First-principles data

HISS predicts that a neutral Sn_Si center (site 1 of 3) in Sn₇Ge₆Si₃ (Pm, no. 6) (32-atom cell) has a calculated HOMO-LUMO gap of 0.000 eV.

DFT-LDA gives W substituting for Si in hexagonal diamond Si (P63/mmc) (1 in 36) a calculated HOMO-LUMO gap of 0.000 eV.

hybrid DFT (HSE06) predicts that Cd₅HgSbSe₅ (R3, no. 146) (close pair) has a calculated HOMO-LUMO gap of 0.000 eV.

DFT (PBEsol) gives Pb substituting for In in In2Ga2PAs3 (Cmm2) (1 in 8) a calculated HOMO-LUMO gap of 0.000 eV.